Calculated properties

calculated (HF)(H₂S)(HOCl) structure
functional: counterpoise-corrected MP2/CBS with CCSD(T) correction for pairs and strains
E_b per molecule: 16.2 kJ/mol